crystal, system, functional, remark, lower limit of log10 of the uptake rate on Mo(110) over that on InGaZnO4 (250 °C), upper limit of log10 of the uptake rate on Mo(110) over that on InGaZnO4 (250 °C)
bare Mo(110) as against amorphous InGaZnO4 with 6.9 × 10¹⁴ OH/cm², "initial uptake of MoO2Cl2 after the inhibitor (dimethylamino)trimethylsilane (100 Pa; a layer with a one-molecule gap in each cell wherever it stays), p_precursor = 10 Pa", transition-state theory on rev-vdW-DF2//r2SCAN+rVV10 (no better than guessing on published processes), "this method missed its lab check on sticking probabilities; first steps on ideal surfaces, not a film's selectivity; one patch of a glass that a learned potential made; the limits are for a further step that takes 1 s or no time; the slab has a lower form; this approach missed its lab check on selectivity; uptake on InGaZnO4 is rough; uptake on Mo(110) may be too high", 0.0, 4.2